With r2SCAN, we obtain for orthorhombic GdY3Cu2O8 in Amm2 (remark: doubtful: the cell and its end members may not have kept one structure) a mixing energy relative to Gd2CuO4 and Y2CuO4 in the I4/mmm structure of -5.303 meV atom⁻¹.